First-principles data

(10$\bar{1}$0) surface of fluorinated wurtzite-type ZnO, 11.9 F atoms/nm², ligand transfer F* + ZrCl4 → Cl* + ZrFCl3, which hands Cl to a top Zn atom (originally bonded to 4 F and 1 O), cell area 1.34 nm²
functional: r2SCAN+rVV10
remark: the surface is metastable, as it has a lower form
interatomic Cl-Zn distance in the activated complex (bond made by the reaction): 4.34 Å
interatomic Zr-F distance in the activated complex (bond made by the reaction): 1.98 Å
r(Zr-Cl) at the TS, bond broken: 3.94 Å
F-Zn distance at the transition state, a bond that the reaction breaks, shorter of two: 2.20 Å
F-Zn distance at the transition state, a bond that the reaction breaks, longer of two: 3.44 Å
lower bound on the imaginary frequency of the first-order saddle point: 40 cm^-1